Computed values

We ran LAK on r2SCAN geometries on a Ga atom (bonded to 4 O at 1.81 to 1.85 Å) in amorphous InGaZnO₄ cooled from the melt at 3 K/ps (defect-free, quenched sample 8) (remark: such values missed their lab check; a learned potential made the glass; the sign means little, as η is near 1) and found that its ⁷¹Ga quadrupole coupling constant (C_Q) is 8.6 MHz.